DFT results

PbGeO4 [Pbcn], (110) surface by r²SCAN -> surface energy σ 1.2 J m-2